IrPd3 [Pm-3m] by RPA@r2SCAN -> formation energy 0.1 eV per atom
Al2WO6 [P-31m, trigonal] by GGA-PBEsol -> formation energy -2.7 eV per atom
Ti5Co4Al [P4/mmm, tetragonal] by GGA-PBEsol -> formation energy -0.4 eV per atom
AgCu6In [P-6m2, hexagonal] by r²SCAN -> formation energy 0.0 eV per atom
Hf4AlC2As [P-6m2] by PET-OMat-S (machine-learned potential) -> formation energy -0.9 eV per atom
YLu2As3 [I4/mmm] by MS-B86bl (remark: doubtful: it includes the strain energy of another functional's geometry) -> formation energy -1.5 eV per atom
Cs2CdPH [P21/m, monoclinic] by PET-OMat-S (machine-learned potential) -> formation energy -0.3 eV per atom
Au3Ge [Pmmn, orthorhombic] by r²SCAN (remark: doubtful: it relaxed to a cell whose proportions differ from the given one's by over 8%) -> formation energy 0.1 eV per atom
Ca2SnO4 [Fddd] by GGA-PBEsol -> formation energy -2.4 eV per atom
Ta3Mo2Rh [P4/mmm] by RPA@r2SCAN -> formation energy -0.3 eV per atom
CoAl5 [P-62m, hexagonal] by SevenNet-0 (machine-learned potential) -> formation energy -0.2 eV per atom
Ti4Se5S3 [Pm] by optB86b-vdW (remark: doubtful: it includes the strain energy of another functional's geometry) -> formation energy -1.3 eV per atom